Calculated properties

[r2SCAN+SOC] Hf2GaC [P63/mmc]: density of states within about 0.2 eV of the Fermi level = 0.269 states/eV per atom
[PET-OMat-S (machine-learned potential)] CdHgZn4S6 [P3m1]: lowest optical phonon at the zone centre (negative if imaginary) = 25.58 cm⁻¹